First-principles data

- AsBa<sub>2</sub>BiCa<sub>2</sub>O (I4mm): HSE06 + SOC thermoelectric power of the undoped crystal at room temperature -17 uV/K, thermoelectric power of the undoped crystal at 600 K -9 uV/K